Computed values

- CuMgVO4 [Cmcm], Mo on V's site, in the growth that favours it most: r²SCAN with HSE06 band edges (remark: further charges may be stable) formation energy at the VBM for charge state +1 -0.11 eV, formation energy at the VBM for charge state 0 1.63 eV, formation energy at the VBM for charge state -1 5.12 eV